Computed values

Task: estimate the HSE06 on r2SCAN geometries result for an In atom (neighbours O at 2.03, 2.13, 2.17 and 2.21 Å; H at 1.78 Å; nearest metal Zn at 3.01 Å; 1.78 Å from the defect) at an O vacancy holding one H (charge +1; as H on metal; the missing O was bonded to 3 In; nearest metals In at 2.0 Å, In at 2.1 Å, In at 2.3 Å, Zn at 3.1 Å and In at 3.1 Å) in amorphous InGaZnO4 (remark: such values missed their lab check, which had only other elements; a learned potential made the glass).
Answer: quadrupole coupling C_Q of ¹¹⁵In 415 MHz and field-gradient asymmetry η 0.83